First-principles data

Formula; Symmetry; Method; Result
Sr2Pd3InGe4; P-4m2, #115; DFT-r2SCAN; "interband ε2 at 0.5 eV 77; interband ε2 at 0.75 eV 41; interband ε2 at 1 eV 23; interband ε2 at 1.25 eV 21; interband ε2 at 1.5 eV 16; interband ε2 at 2 eV 12"
Nb4H3S8; P-6m2; r²SCAN+rVV10 shifted to the HSE06 gap; "real part of the refractive index at 589 nm with the electric field perpendicular to c 3.45; index of refraction along c at a wavelength of 589 nm 2.88"